According to GFN1-xTB (tight binding), 1T-niobium disulfide (P-3m1, #164) has a density of states within about 0.2 eV of the Fermi level of 1.100 states/eV per atom and a mean Fermi velocity of 2.099 10⁵ m/s.